First-principles data

Crystal; Space group; Method; Result
C15H17N5S2; P-1; r2SCAN+rVV10; "mean Bader charge (C) 0.26 e; mean Bader charge (H) 0.08 e; mean Bader charge (N) -1.10 e; mean Bader charge (S) 0.13 e"
FeMnYO5; Pbam; r2SCAN+U; "mean Bader charge (Y) 2.28 e; mean Bader charge (Mn) 2.01 e; mean Bader charge (Fe) 1.89 e; mean Bader charge (O) -1.24 e"
PdCoY2Ge4; Amm2; DFT-r2SCAN; "mean Bader charge (Y) 1.73 e; mean Bader charge (Co) -0.53 e; mean Bader charge (Pd) -1.01 e; mean Bader charge (Ge) -0.48 e"
Ce3N4; R-3m; DFT-r2SCAN; "mean Bader charge (Ce) 2.02 e; mean Bader charge (N) -1.51 e"
Sn2Ba3S7; P21/c; r2SCAN+rVV10; "mean Bader charge (Ba) 1.52 e; mean Bader charge (Sn) 1.57 e; mean Bader charge (S) -1.10 e"
Al5ZnY6; Cmmm; DFT-r2SCAN; "mean Bader charge (Y) 1.37 e; mean Bader charge (Zn) -1.16 e; mean Bader charge (Al) -1.41 e"
TaTe2; Pnma; r2SCAN+rVV10; "mean Bader charge (Ta) 1.13 e; mean Bader charge (Te) -0.57 e"
Pt4CrSr2Ge3; P-4m2; DFT-r2SCAN; "mean Bader charge (Sr) 1.42 e; mean Bader charge (Cr) 0.83 e; mean Bader charge (Pt) -1.11 e; mean Bader charge (Ge) 0.26 e"